Relaxed structures from a DFT study of a Ga vacancy near the interface of SiO2 on GaN(1-100)

They can include metastable forms and reference structures, such as a clean host or a free molecule. Learned potentials proposed many of the starting structures, and made any amorphous part.

A periodic cell (Ga79H4N80O70Si35, charge +3), relaxed in r2SCAN:
268
Lattice="12.7344 0 0 0 10.3688 0 -0.7418 0.9081 25.2844" pbc="T T T"
Ga 10.578 2.731 0.276
N 10.878 4.628 0.352
N 10.671 9.805 0.525
Ga 1.608 2.914 0.556
N 1.412 4.814 0.621
N 4.578 4.909 0.633
Ga 10.886 7.968 0.583
Ga 7.745 8.054 0.644
Ga 1.319 8.188 0.647
N 7.707 4.625 0.67
N 1.368 10.334 0.675
Ga 4.676 2.972 0.784
Ga 4.548 8.103 0.761
N 7.682 10.022 0.842
N 4.621 10.06 0.8
Ga 7.709 2.722 0.926
Ga 12.452 5.396 1.367
Ga 9.316 5.368 1.511
Ga 9.382 0.182 1.641
N 0.476 0.567 1.623
N 0.29 1.818 1.615
Ga 6.186 5.482 1.632
Ga 2.979 5.582 1.565
N 9.329 7.288 1.609
N 12.519 7.379 1.569
Ga 3.095 0.389 1.706
N 9.433 2.147 1.682
N 3.068 2.313 1.667
N 6.156 7.42 1.656
N 2.884 7.532 1.654
Ga 6.175 0.286 1.798
N 6.13 2.225 1.835
N 12.516 4.732 3.283
Ga 12.56 2.763 3.436
N 9.349 4.771 3.392
N 2.992 4.872 3.403
Ga 12.523 7.617 3.412
Ga 9.339 7.946 3.428
Ga 9.372 2.841 3.465
Ga 3.042 2.936 3.483
N 6.166 4.832 3.474
Ga 6.171 8.012 3.501
Ga 2.966 8.051 3.494
N 9.355 9.918 3.482
N 3.001 10.021 3.486
Ga 6.18 2.888 3.603
N 6.164 9.964 3.574
Ga 1.39 5.39 4.344
Ga 10.926 5.352 4.343
Ga 7.745 0.239 4.449
N 7.81 2.194 4.426
N 10.986 2.171 4.38
N 1.418 2.254 4.396
Ga 7.772 5.437 4.394
Ga 4.577 5.48 4.406
N 10.946 7.35 4.39
N 1.367 7.398 4.407
N 4.547 7.423 4.414
N 7.77 7.38 4.41
Ga 4.623 0.281 4.478
N 4.564 2.231 4.452
Ga 10.66 0.322 4.565
Ga 1.689 0.403 4.58
N 1.375 4.817 6.186
N 4.57 4.815 6.224
N 7.775 4.792 6.218
N 10.951 4.787 6.187
N 1.379 9.975 6.232
N 10.97 9.95 6.242
Ga 7.784 2.843 6.272
Ga 1.387 2.882 6.287
Ga 4.578 2.867 6.29
Ga 10.959 2.851 6.28
Ga 1.381 8.008 6.28
Ga 4.565 8.031 6.279
Ga 7.765 8.013 6.265
Ga 10.961 7.985 6.263
N 4.56 9.987 6.271
N 7.774 9.971 6.261
N 2.972 2.204 7.148
N -0.197 2.2 7.153
N 6.183 2.204 7.154
N 9.376 2.19 7.17
Ga -0.208 5.438 7.171
Ga 6.179 5.437 7.166
Ga 9.355 5.424 7.171
Ga 2.979 5.452 7.159
N -0.191 7.389 7.201
N 2.966 7.402 7.195
N 6.16 7.388 7.163
N 9.372 7.375 7.154
Ga -0.194 10.626 7.202
Ga 3.004 10.626 7.236
Ga 6.17 10.619 7.19
Ga 9.335 10.61 7.222
Ga -0.215 2.84 9.019
Ga 2.977 2.846 9.002
Ga 6.18 2.845 9.01
Ga 9.353 2.838 9.048
N -0.212 4.793 8.984
N 2.962 4.799 8.966
N 6.179 4.795 8.984
N 9.364 4.783 8.99
Ga 6.152 8.016 9.028
Ga 9.378 8.006 9.016
N -0.194 9.966 8.995
N 2.966 9.968 9.014
N 6.156 9.967 8.988
N 9.363 9.963 9.007
Ga -0.169 8.017 9.094
Ga 2.966 8.022 9.09
N 1.381 2.176 9.862
N 4.58 2.183 9.864
N 7.753 2.207 9.949
N 10.943 2.196 9.943
Ga 4.57 5.442 9.894
Ga 1.379 5.457 9.929
N 7.772 7.356 9.863
Ga 4.57 10.595 9.946
Ga 7.741 10.623 9.911
Ga 10.956 10.607 9.945
Ga 7.774 5.404 9.952
Ga 10.938 5.411 9.971
N 4.561 7.39 9.983
N 10.962 7.364 9.954
Ga 1.387 10.582 9.975
N 1.408 7.399 10.081
Ga 4.56 2.842 11.683
Ga 1.385 2.866 11.661
N 1.366 4.826 11.721
N 4.565 4.798 11.68
Ga 7.779 8.027 11.667
N 10.956 9.945 11.738
N 4.54 9.953 11.743
N 7.73 9.972 11.689
Ga 7.719 2.83 11.836
Ga 10.949 2.844 11.806
N 7.789 4.769 11.789
N 10.915 4.788 11.801
Ga 10.966 7.995 11.801
N 1.391 9.926 11.776
Ga 4.579 8.02 11.876
Ga 1.423 8.009 12.062
N 2.958 2.218 12.525
N -0.155 2.139 12.615
N 6.255 7.327 12.616
Ga 9.333 10.576 12.625
N 6.095 2.134 12.718
N 9.343 2.14 12.652
Ga 2.99 5.411 12.672
Ga 6.152 5.376 12.666
N 9.326 7.409 12.655
Ga -0.197 10.542 12.724
Ga 6.143 10.541 12.698
Ga 2.969 10.611 12.748
Ga -0.208 5.362 12.771
Ga 9.344 5.43 12.817
N -0.236 7.312 12.916
N 3.1 7.364 13.116
H 9.369 2.425 13.635
Si 2.899 2.857 14.179
O 2.882 4.443 14.163
O 5.992 4.404 14.183
O 6.099 9.523 14.204
O 9.168 9.756 14.208
H 2.894 10.259 14.218
Si 0.039 2.748 14.261
Si 5.763 2.832 14.334
O -0.193 4.329 14.261
Si 6.375 7.95 14.277
Si 9.222 8.16 14.277
O -0.22 9.599 14.281
Si 12.157 8.06 14.537
O 9.438 4.963 14.563
O 1.513 2.284 14.786
O 4.28 2.343 14.821
O 5.207 7.059 14.948
Si 3.633 7.473 14.923
O 7.834 7.572 14.897
O 10.612 7.721 14.944
O 11.653 1.892 15.043
O 6.691 2.131 15.409
O 3.691 8.911 15.706
O 0.179 7.368 15.77
O 2.846 6.438 15.869
Si 9.347 4.665 16.145
O 7.889 4.108 16.535
Si 11.357 2.252 16.592
O 10.365 3.492 16.581
Si 7.255 2.669 16.824
O 8.21 1.427 17.136
O 9.637 5.863 17.182
O 0.018 2.686 17.268
Si 3.894 9.165 17.317
O 10.76 0.987 17.392
Si 0.096 7.586 17.392
Si 2.777 6.413 17.505
O 0.403 9.164 17.58
O 2.795 10.298 17.687
O 6.248 2.917 18.047
O 1.235 6.585 17.963
O 3.622 7.709 17.998
O 5.291 9.634 18.016
Si 9.342 1.042 18.174
O 3.413 5.091 18.178
O 11.461 7.309 18.182
Si 1.428 9.989 18.501
Si 10.101 6.532 18.567
Si 0.41 2.495 18.822
O 9.036 9.996 18.809
O 0.795 0.958 19.103
O 1.615 3.466 19.137
O 8.886 7.468 19.072
O 9.384 2.224 19.287
O 4.125 2.802 19.423
Si 3.079 4.02 19.354
Si 5.714 2.554 19.516
Si 5.636 9.853 19.61
O 1.812 9.002 19.704
O 11.919 2.921 19.769
Si 8.538 8.85 19.805
O 6.046 1.024 19.873
O 10.412 5.582 19.876
O 6.935 8.97 20.061
Si 10.547 2.382 20.398
O 4.314 9.566 20.532
O 6.368 3.452 20.716
O 3.096 4.697 20.821
Si 2.902 8.829 20.856
O 10.82 0.904 20.968
O 3.235 7.28 21.042
O 8.135 5.381 21.134
Si 9.728 5.07 21.247
O 5.444 5.869 21.218
O 9.456 8.982 21.165
O 10.017 3.489 21.451
Si 6.66 4.827 21.494
Si 3.846 5.905 21.529
Si 10.695 9.864 21.73
O -0.625 9.038 21.755
O 2.077 9.332 22.164
O 10.329 5.74 22.653
Si 0.586 9.439 22.77
O 6.689 4.728 23.14
O 3.502 5.77 23.136
O 0.237 11.031 23.108
O 10.483 10.282 23.276
O 8.16 11.107 23.656
O 2.564 1 23.908
O 5.399 11.156 23.852
Si 9.887 6.458 24.021
O 8.284 6.659 23.959
O 5.639 6.891 24.147
Si 9.703 0.923 24.215
Si 1.049 1.51 24.156
O 0.804 3.077 24.213
Si 6.896 5.901 24.208
O 0.563 8.67 24.201
O 10.178 2.501 24.258
Si 4.045 6.667 24.338
O 10.568 7.829 24.417
H 7.094 8.771 24.424
Si 6.865 1.217 24.466
Si 4.02 1.382 24.476
O 4.088 2.974 24.533
O 3.445 8.133 24.503
O 7.042 2.79 24.643
H 0.699 6.065 24.938

A periodic cell (Ga79H4N80O70Si35, charge +2, net moment 1 μB), relaxed in r2SCAN:
268
Lattice="12.7344 0 0 0 10.3688 0 -0.7418 0.9081 25.2844" pbc="T T T"
Ga 10.537 2.777 0.289
Ga 1.767 2.94 0.361
N 10.868 4.668 0.362
N 10.689 9.833 0.541
N 1.66 10.022 0.459
N 1.411 4.795 0.583
N 4.573 4.886 0.619
Ga 10.922 7.987 0.608
Ga 1.388 8.141 0.556
N 7.705 4.635 0.682
Ga 7.753 8.067 0.652
Ga 4.673 2.944 0.811
Ga 4.549 8.121 0.765
N 4.65 10.072 0.76
N 7.705 10.035 0.852
Ga 7.705 2.734 0.964
Ga 12.462 5.412 1.391
Ga 9.313 5.399 1.525
Ga 2.988 0.3 1.615
N 12.621 1.877 1.605
N 3.001 2.281 1.636
Ga 6.174 5.489 1.631
Ga 2.989 5.558 1.575
N 9.34 7.317 1.619
N 12.548 7.379 1.567
Ga 9.387 0.201 1.666
N 12.639 0.751 1.734
N 9.428 2.171 1.715
N 6.165 7.424 1.658
N 2.916 7.472 1.661
Ga 6.162 0.276 1.79
N 6.124 2.222 1.85
N 12.506 4.81 3.322
N 2.973 4.845 3.408
N 9.346 4.792 3.404
Ga 12.53 7.785 3.408
Ga 9.339 7.986 3.438
Ga 2.991 2.901 3.463
Ga 9.367 2.853 3.499
N 6.154 4.834 3.474
Ga 6.162 8.026 3.502
Ga 2.956 8.062 3.475
N 2.944 10.03 3.465
N 9.385 9.952 3.506
Ga 6.159 2.887 3.615
N 6.153 9.977 3.579
Ga 12.52 2.949 3.695
Ga 4.558 0.279 4.446
Ga 7.764 0.25 4.445
N 1.383 2.228 4.388
N 4.53 2.232 4.439
N 7.793 2.208 4.437
N 10.959 2.188 4.425
Ga 1.398 5.449 4.352
Ga 10.903 5.43 4.359
Ga 4.56 5.478 4.397
Ga 7.759 5.451 4.391
N 1.366 7.416 4.415
N 4.538 7.423 4.411
N 7.766 7.395 4.412
N 10.95 7.391 4.395
Ga 1.454 0.297 4.473
Ga 10.881 0.252 4.482
N 1.365 4.811 6.184
N 4.558 4.818 6.223
N 7.763 4.804 6.222
N 10.938 4.799 6.194
N 1.373 9.986 6.245
Ga 1.387 2.865 6.288
Ga 4.559 2.867 6.273
Ga 7.765 2.852 6.276
Ga 10.925 2.852 6.307
Ga 1.374 8.028 6.282
Ga 4.552 8.038 6.267
Ga 7.756 8.026 6.262
Ga 10.956 8.014 6.268
N 4.546 9.991 6.255
N 7.761 9.98 6.262
N 10.953 9.97 6.263
N -0.21 2.207 7.161
N 2.965 2.208 7.154
N 6.162 2.211 7.153
N 9.348 2.201 7.192
Ga 6.165 5.445 7.16
Ga 9.344 5.437 7.172
Ga 12.518 5.443 7.168
Ga 2.967 5.454 7.155
N -0.197 7.392 7.208
N 2.958 7.403 7.199
N 6.148 7.395 7.162
N 9.363 7.386 7.157
Ga -0.203 10.623 7.204
Ga 2.981 10.625 7.203
Ga 6.152 10.623 7.17
Ga 9.334 10.617 7.199
Ga -0.224 2.846 9.018
Ga 2.968 2.848 8.998
Ga 6.165 2.849 9.003
N -0.222 4.799 8.989
N 2.953 4.804 8.969
N 6.168 4.801 8.985
N 9.352 4.792 8.996
Ga 6.141 8.024 9.02
Ga 9.368 8.019 9.011
N -0.204 9.972 9.007
N 2.958 9.976 9.003
N 6.144 9.975 8.979
N 9.351 9.975 9.003
Ga 9.336 2.844 9.053
Ga -0.178 8.023 9.09
Ga 2.958 8.03 9.082
N 1.373 2.181 9.865
N 4.569 2.189 9.869
N 10.931 2.204 9.948
Ga 4.561 5.447 9.891
Ga 1.371 5.462 9.926
N 7.761 7.363 9.863
Ga 4.557 10.598 9.934
Ga 7.73 10.629 9.899
Ga 10.943 10.613 9.94
N 7.736 2.215 9.956
Ga 7.763 5.411 9.951
Ga 10.927 5.418 9.97
N 4.551 7.396 9.984
N 10.952 7.372 9.957
Ga 1.382 10.585 9.969
N 1.402 7.405 10.085
Ga 4.553 2.846 11.682
Ga 1.376 2.87 11.658
N 1.357 4.831 11.722
N 4.558 4.802 11.682
Ga 7.77 8.033 11.663
N 4.531 9.957 11.739
N 7.719 9.979 11.685
N 10.946 9.952 11.74
Ga 7.707 2.835 11.835
Ga 10.939 2.849 11.804
N 7.781 4.775 11.795
N 10.905 4.795 11.805
Ga 10.957 8.002 11.797
N 1.385 9.931 11.776
Ga 4.571 8.024 11.87
Ga 1.415 8.013 12.053
N 2.95 2.223 12.526
N -0.165 2.144 12.617
N 6.247 7.331 12.617
Ga 9.322 10.582 12.619
N 6.086 2.137 12.726
N 9.333 2.147 12.653
Ga 2.981 5.413 12.668
Ga 6.144 5.378 12.668
N 9.318 7.417 12.657
Ga -0.205 10.546 12.72
Ga 6.133 10.544 12.691
Ga 2.961 10.615 12.744
Ga -0.217 5.367 12.769
Ga 9.336 5.437 12.819
N -0.244 7.318 12.918
N 3.094 7.364 13.119
H 9.36 2.427 13.637
Si 2.89 2.86 14.177
O 2.875 4.447 14.163
O 5.989 4.404 14.188
O 6.09 9.528 14.202
O 9.157 9.766 14.206
H 2.89 10.269 14.216
Si 0.03 2.753 14.259
Si 5.755 2.832 14.341
O -0.198 4.335 14.261
Si 6.368 7.956 14.274
Si 9.214 8.17 14.275
O -0.225 9.605 14.283
Si 12.15 8.066 14.537
O 9.445 4.991 14.575
O 1.504 2.288 14.785
O 4.27 2.349 14.827
O 5.205 7.059 14.949
Si 3.628 7.467 14.92
O 7.826 7.582 14.899
O 10.604 7.736 14.948
O 11.64 1.906 15.046
O 6.676 2.128 15.425
O 3.688 8.909 15.696
O 0.169 7.367 15.77
O 2.851 6.432 15.877
Si 9.345 4.683 16.155
O 7.885 4.114 16.521
Si 11.361 2.274 16.596
O 10.364 3.511 16.595
Si 7.274 2.667 16.825
O 8.26 1.443 17.113
O 0.03 2.722 17.246
O 9.618 5.87 17.21
Si 3.891 9.169 17.305
O 10.789 1.01 17.418
Si 0.094 7.584 17.393
Si 2.78 6.412 17.514
O 0.397 9.164 17.575
O 2.791 10.303 17.665
O 1.236 6.584 17.963
O 3.616 7.718 17.989
O 5.286 9.63 18.015
O 6.303 2.895 18.077
Si 9.359 1.037 18.182
O 3.422 5.101 18.203
O 11.467 7.293 18.194
Si 1.426 10.001 18.484
Si 10.108 6.521 18.598
Si 0.416 2.516 18.801
O 9.032 9.977 18.778
O 0.798 0.979 19.064
O 1.615 3.488 19.136
O 8.911 7.465 19.126
O 9.381 2.189 19.326
O 4.123 2.756 19.338
Si 3.097 3.992 19.35
Si 5.708 2.522 19.519
Si 5.624 9.82 19.617
O 11.913 2.937 19.732
O 1.804 9.031 19.698
Si 8.546 8.863 19.821
O 6.019 0.993 19.892
O 10.419 5.56 19.896
O 6.938 8.956 20.053
Si 10.578 2.357 20.404
O 4.312 9.488 20.537
O 6.324 3.422 20.735
O 3.177 4.584 20.85
O 3.239 7.155 20.818
Si 2.901 8.72 20.813
O 10.912 0.875 20.932
O 8.145 5.306 21.151
O 5.472 5.861 21.221
O 9.435 9.047 21.187
Si 9.745 5.038 21.275
O 10.065 3.46 21.472
Si 6.658 4.79 21.514
Si 3.866 5.867 21.494
O 12.067 8.918 21.746
Si 10.731 9.861 21.742
O 2.082 9.029 22.17
O 10.332 5.735 22.671
Si 0.587 9.211 22.763
O 3.473 5.831 23.091
O 0.366 10.814 23.051
O 6.658 4.695 23.155
O 10.551 10.355 23.27
O 2.715 1.024 23.672
O 8.212 11.118 23.671
O 5.482 11.21 23.829
O 8.262 6.624 23.929
Si 9.868 6.478 24.028
O 5.629 6.872 24.135
Si 9.749 0.961 24.228
Si 1.164 1.246 24.165
O 0.757 2.829 24.243
Si 6.88 5.878 24.216
O 0.517 8.373 24.155
O 10.19 2.543 24.288
Si 4.034 6.672 24.332
Si 4.069 1.389 24.43
O 10.486 7.884 24.389
H 7.091 8.762 24.433
Si 6.923 1.243 24.484
O 4.117 2.99 24.543
O 3.459 8.142 24.509
O 7.138 2.813 24.678
H 0.666 6.161 24.944

A periodic cell (Ga79H4N80O70Si35, charge +1), relaxed in r2SCAN:
268
Lattice="12.7344 0 0 0 10.3688 0 -0.7418 0.9081 25.2844" pbc="T T T"
Ga 10.54 2.743 0.344
N 10.853 4.645 0.384
N 4.548 4.822 0.628
Ga 1.401 7.897 0.602
Ga 10.907 7.958 0.607
N 10.678 9.799 0.554
N 1.327 4.606 0.719
N 7.693 4.597 0.697
Ga 7.754 8.04 0.655
N 4.669 9.996 0.714
Ga 1.421 2.65 0.752
Ga 4.585 2.868 0.821
Ga 4.571 8.05 0.754
N 7.699 10.01 0.844
Ga 7.684 2.696 0.987
Ga 2.912 0.168 1.484
Ga 9.295 5.375 1.55
Ga 12.434 5.375 1.474
Ga 2.95 5.423 1.592
Ga 6.154 5.435 1.643
N 9.33 7.294 1.62
N 12.537 7.353 1.565
Ga 9.381 0.173 1.681
N 9.413 2.148 1.746
N 2.998 2.169 1.706
N 2.93 7.386 1.66
N 6.165 7.374 1.657
Ga 6.147 0.244 1.786
N 6.092 2.187 1.851
N 0.032 1.698 2.016
N 0.1 0.429 2.088
N 12.533 10.155 3.334
N 12.486 4.749 3.351
N 2.956 4.801 3.434
N 9.342 4.795 3.42
Ga 9.343 7.981 3.446
Ga 12.531 8.053 3.361
N 2.952 9.98 3.4
Ga 2.983 2.842 3.513
Ga 9.363 2.856 3.532
N 6.144 4.805 3.485
Ga 2.942 8.026 3.486
Ga 6.157 7.998 3.501
N 9.352 9.943 3.511
Ga 12.505 2.822 3.626
Ga 6.144 2.855 3.619
N 6.148 9.946 3.569
Ga 1.345 5.445 4.34
Ga 4.537 0.244 4.403
Ga 7.758 0.235 4.433
Ga 1.456 0.293 4.421
Ga 10.895 0.29 4.414
N 7.774 2.197 4.444
Ga 4.542 5.447 4.4
Ga 7.754 5.437 4.394
Ga 10.933 5.45 4.351
N 1.331 7.414 4.383
N 4.533 7.392 4.407
N 7.76 7.379 4.41
N 10.978 7.416 4.359
N 1.403 2.224 4.461
N 4.538 2.198 4.465
N 10.912 2.22 4.481
N 1.355 4.82 6.192
N 4.551 4.802 6.232
N 7.755 4.796 6.228
N 10.93 4.821 6.201
Ga 1.365 8.023 6.247
Ga 10.954 8.027 6.229
N 1.368 9.98 6.211
N 4.534 9.979 6.235
N 10.953 9.982 6.215
Ga 4.552 2.847 6.283
Ga 7.759 2.842 6.277
Ga 1.38 2.869 6.288
Ga 10.916 2.869 6.303
Ga 4.543 8.028 6.256
Ga 7.75 8.024 6.252
N 7.753 9.976 6.258
Ga 2.952 5.449 7.146
N 9.362 7.393 7.144
Ga 6.141 10.616 7.149
Ga -0.209 0.258 7.165
N 2.96 2.203 7.172
N 6.159 2.203 7.164
N 9.339 2.204 7.203
N 12.515 2.213 7.171
Ga 6.157 5.437 7.154
Ga 9.342 5.443 7.162
Ga 12.511 5.452 7.161
N -0.205 7.401 7.198
N 2.948 7.399 7.19
N 6.141 7.388 7.157
Ga 2.96 10.618 7.173
Ga 9.349 10.617 7.164
Ga -0.23 2.848 9.008
Ga 2.963 2.847 8.994
Ga 6.161 2.847 9
Ga 9.33 2.846 9.045
N -0.227 4.804 8.992
N 2.948 4.805 8.971
N 6.163 4.8 8.988
N 9.347 4.796 8.996
Ga 6.136 8.024 9.005
Ga 9.366 8.026 8.989
N -0.209 9.978 8.987
N 2.952 9.976 8.99
N 6.136 9.974 8.97
N 9.348 9.98 8.986
Ga -0.184 8.03 9.064
Ga 2.95 8.031 9.062
N 1.367 2.185 9.868
N 4.565 2.19 9.874
N 10.925 2.208 9.949
Ga 4.553 5.448 9.883
Ga 7.76 5.414 9.941
Ga 1.364 5.465 9.918
N 7.758 7.367 9.854
N 10.948 7.377 9.948
Ga 1.375 10.589 9.946
Ga 4.548 10.599 9.915
Ga 7.728 10.63 9.876
Ga 10.94 10.617 9.917
N 7.731 2.216 9.96
Ga 10.923 5.423 9.959
N 4.544 7.397 9.977
N 1.394 7.409 10.078
Ga 1.373 2.875 11.649
Ga 7.767 8.037 11.646
Ga 4.549 2.85 11.676
N 1.354 4.838 11.721
N 4.554 4.807 11.682
N 4.526 9.962 11.728
N 7.715 9.982 11.671
N 10.942 9.957 11.726
Ga 7.704 2.838 11.826
Ga 10.934 2.854 11.792
N 7.778 4.78 11.795
N 10.901 4.801 11.803
Ga 10.952 8.008 11.78
N 1.38 9.937 11.764
Ga 4.567 8.028 11.852
Ga 1.407 8.018 12.029
N 2.946 2.228 12.526
N -0.168 2.15 12.613
N 9.33 2.151 12.65
N 6.244 7.336 12.609
N 9.315 7.422 12.649
Ga 9.318 10.587 12.598
N 6.083 2.141 12.725
Ga 2.977 5.418 12.663
Ga 6.14 5.381 12.66
Ga 6.129 10.548 12.672
Ga -0.21 10.55 12.702
Ga 2.956 10.618 12.728
Ga -0.221 5.372 12.76
Ga 9.334 5.441 12.812
N -0.248 7.325 12.913
N 3.093 7.374 13.114
H 9.357 2.424 13.635
Si 0.028 2.76 14.248
Si 2.888 2.866 14.171
O 5.988 4.409 14.187
O 2.875 4.453 14.161
O 6.087 9.537 14.192
O 9.155 9.774 14.192
H 2.887 10.272 14.202
Si 5.752 2.837 14.334
O -0.2 4.342 14.26
Si 6.366 7.965 14.26
Si 9.211 8.179 14.26
O -0.233 9.617 14.275
Si 12.144 8.077 14.525
O 9.451 5.004 14.578
O 1.5 2.298 14.784
O 4.267 2.357 14.828
O 5.204 7.073 14.946
Si 3.626 7.481 14.903
O 7.823 7.594 14.891
O 10.598 7.747 14.944
O 11.636 1.915 15.04
O 6.673 2.136 15.424
O 3.686 8.914 15.704
O 0.16 7.387 15.77
O 2.844 6.447 15.86
Si 9.351 4.69 16.153
O 7.892 4.118 16.52
Si 11.361 2.277 16.589
O 10.371 3.519 16.602
Si 7.271 2.676 16.819
O 8.253 1.451 17.122
O 0.036 2.707 17.241
O 9.62 5.87 17.221
Si 3.895 9.159 17.311
O 10.784 1.013 17.409
Si 0.091 7.586 17.392
Si 2.775 6.41 17.493
O 0.405 9.161 17.6
O 2.802 10.296 17.687
O 1.233 6.577 17.951
O 3.611 7.707 17.992
O 5.292 9.608 18.026
O 6.297 2.91 18.068
Si 9.359 1.038 18.18
O 3.419 5.091 18.166
O 11.47 7.292 18.202
Si 1.437 9.995 18.506
Si 10.11 6.519 18.609
Si 0.419 2.511 18.796
O 9.038 9.974 18.769
O 0.806 0.978 19.078
O 1.617 3.486 19.122
O 8.914 7.466 19.135
O 9.387 2.177 19.335
O 4.122 2.76 19.335
Si 3.098 3.998 19.328
Si 5.708 2.529 19.511
Si 5.636 9.822 19.624
O 11.915 2.943 19.721
O 1.817 9.031 19.724
Si 8.564 8.868 19.827
O 6.025 0.999 19.873
O 10.419 5.562 19.91
O 6.957 8.97 20.07
Si 10.588 2.359 20.407
O 4.326 9.503 20.551
O 6.325 3.422 20.726
O 3.166 4.613 20.815
Si 2.913 8.746 20.849
O 10.952 0.885 20.939
O 3.244 7.184 20.892
O 8.145 5.297 21.152
O 5.472 5.854 21.22
O 9.478 9.054 21.176
Si 9.745 5.036 21.291
O 10.071 3.457 21.473
Si 6.657 4.783 21.522
Si 3.868 5.863 21.51
O -0.615 8.974 21.787
Si 10.753 9.878 21.76
O 2.093 9.108 22.197
O 10.329 5.721 22.684
Si 0.615 9.202 22.838
O 3.473 5.765 23.095
O 6.651 4.664 23.154
O 10.567 10.367 23.276
O 0.365 10.735 23.369
O 2.776 1.014 23.616
O 8.24 11.116 23.665
O 5.53 11.184 23.787
O 8.251 6.579 23.936
Si 9.859 6.444 24.057
O 5.61 6.814 24.148
Si 6.871 5.833 24.239
O 0.563 8.28 24.175
Si 9.767 0.953 24.262
Si 1.308 1.258 24.278
O 10.209 2.536 24.322
Si 4.132 1.347 24.418
O 0.756 2.757 24.427
Si 4.016 6.599 24.351
O 10.468 7.866 24.374
H 7.07 8.729 24.433
Si 6.952 1.224 24.486
O 3.445 8.077 24.498
O 4.171 2.94 24.558
O 7.161 2.795 24.691
H 0.606 5.777 25.012
